r²SCAN+rVV10 predicts that a wurtzite Al₀.₈₆Sc₀.₁₄N(0001) capacitor with shorted WSi₂(110) electrodes (8 cation planes thick, ordered alloy with zigzag chains of the rarer cation, tetragonal WSi2 strained to fit the film, abrupt single-domain model) (remark: not checked against measurements) has a mean out-of-plane polar cation–anion off-centring in the bulk material of 0.56 Å.

r²SCAN+rVV10 gives a ferroelectric o-phase (Pca21) HfO₂ (001) layer between two grounded Hf-terminated HfN (111) contacts (NaCl-type HfN strained onto a film of 8 cation planes, sharp-interface monodomain model, polarization relative to the cubic CaF₂-type structure) (remark: not checked against measurements) a mean out-of-plane polar cation–anion off-centring in the bulk material of 0.29 Å.

r²SCAN+rVV10 gives a parallel-plate capacitor of wurtzite-type Al₀.₆₇Sc₀.₃₃N(0001) with both Mo(110) plates grounded (8 cation planes thick, ordered alloy with zigzag chains of the rarer cation, bcc Mo strained to fit the film, single domain, with Ti in place of the metal of the electrode's first plane at its top interface, polarized toward the top interface) (remark: not checked against measurements) a mean out-of-plane polar cation–anion off-centring in the bulk material of 0.50 Å.

r²SCAN+rVV10 gives a parallel-plate capacitor of wurtzite-type Al₀.₆₇Sc₀.₃₃N(0001) with both Pt(111) plates grounded (8 cation planes thick, ordered alloy (minority cations in zigzag chains), epitaxially strained fcc Pt, ideally abrupt interfaces, single polar domain, Ta as the top electrode's first atomic plane, P down, away from the top interface) (remark: not checked against measurements) a mean out-of-plane polar cation–anion off-centring in the bulk material of 0.50 Å.

r²SCAN+rVV10 gives the CoSi₂/Zn₀.₆₇Mg₀.₃₃O/CoSi₂ stack in short circuit ((0001)-oriented wurtzite film, Si-terminated (111) electrodes) (8 cation planes thick, ordered alloy with zigzag chains of the rarer cation, fluorite-type CoSi2 strained to fit the film, single domain) (remark: not checked against measurements) a mean out-of-plane polar cation–anion off-centring in the bulk material of 0.61 Å.

r²SCAN+rVV10 predicts that a shorted MIM capacitor with a wurtzite GaN(0001) layer and SrVO₃(001) electrodes (SrO termination) (cubic-phase perovskite SrVO₃ strained onto a film of 8 cation planes, atomically abrupt contacts, single-domain state) (remark: not checked against measurements) has a mean out-of-plane polar cation–anion off-centring in the bulk material of 0.64 Å.

r²SCAN+rVV10 predicts that the TiN/Al₀.₆₇Sc₀.₃₃N/TiN stack in short circuit ((0001)-oriented wurtzite film, Ti-terminated (111) electrodes) (8 cation planes thick, ordered alloy with zigzag chains of the rarer cation, rock-salt TiN strained to fit the film, single domain, with Ga in place of all the outermost cations at its top interface, polarized away from the top interface) (remark: not checked against measurements) has a mean out-of-plane polar cation–anion off-centring in the bulk material of 0.50 Å.

r²SCAN+rVV10 gives a shorted capacitor of polar (Pca21) HfO2 (111) between Ag(111) electrodes (6 cation planes thick, fcc Ag strained to fit the film, abrupt single-domain model, polarization counted from cubic fluorite) (remark: not checked against measurements) a mean out-of-plane polar cation–anion off-centring in the bulk material of 0.17 Å.